DFT results

Calculations on Ta<sub>5</sub>Sn(010) [Cmmm, no. 65] (13.7 Å thick layer) with MS-B86bl yield a density of states within about 0.2 eV of the Fermi level of 0.968 states/eV per atom.
Calculations on the Pb<sub>In</sub> defect in SrNi<sub>4</sub>In<sub>2</sub> [I4/mcm, no. 140] (1 out of 8) with r²SCAN yield a substitution energy of 0.45 eV.
With HSE, we obtain for the (100) surface of TiSiO<sub>4</sub> (titanium orthosilicate) [P-42<sub>1</sub>m, no. 113] (10.9 Å thick layer) a calculated smallest direct gap of 3.625 eV.
Calculations on In<sub>3</sub>GaAs<sub>2</sub>Sb<sub>2</sub> [C2/m, no. 12] with PET-MAD-S 1.6 (machine-learned potential) yield a formation energy of -0.05 eV/atom.
Calculations on the Cl<sub>S</sub> defect (next to 4 Ag and 2 Y) in CaYAgS<sub>3</sub> [C2/m, no. 12] (1 out of 18) with GGA-PBEsol (remark: doubtful: it relaxed to a cell whose proportions differ from the given one's by over 8%) yield a calculated widest gap near the Fermi level of 0.846 eV and a calculated gap between filled and empty levels of 0.000 eV.
Calculations on Ni<sub>2</sub>HfGe<sub>2</sub>(100) [I4/mmm, no. 139] (7.6 Å thick layer) with TASK (remark: doubtful) yield a work function of 4.39 eV.
With GGA-PBEsol, we obtain for Zr substituting for Pu in PuIr2 [Fd-3m] (1 in 8) a lattice constant a of 7.461 Å, a mean distance from the doped site to its 16 nearest neighbours of 3.114 Å and a change in volume per atom of -0.651 %.
With MACE-MPA-0 (machine-learned potential), we obtain for the Cu<sub>Mg</sub> defect in Ca<sub>2</sub>MgSi<sub>2</sub>O<sub>7</sub> (dicalcium magnesium disilicate) [P-42<sub>1</sub>m, no. 113] (1 out of 4) a substitution energy of 4.96 eV.
Calculations on the P<sub>S</sub> defect (5-fold site) in LaYS<sub>3</sub> (lanthanum yttrium sulfide) [P2<sub>1</sub>/m, no. 11] (1 out of 24) with HSE (remark: doubtful) yield a largest spin moment on one atom of 0.531 μB.
Calculations on CsRbK<sub>4</sub>O<sub>2</sub>Cl<sub>2</sub> [P4/m, no. 83] with GGA-PBEsol (remark: doubtful) yield a hole mass (harmonic mean over directions) of 0.839 m_e.
With GGA-PBEsol, we obtain for the Zn<sub>In</sub> defect (next to 2 In and 10 Ir) in Ir<sub>5</sub>In<sub>3</sub> [Cmmm, no. 65] (Zn doping level: 16.7%) a density of states within about 0.4 eV of the Fermi level of 0.951 states/eV per atom.
Calculations on MoWCoNi<sub>4</sub>Cu [I4mm, no. 107] with PET-OMat-S (machine-learned potential) yield a formation energy of 0.17 eV/atom.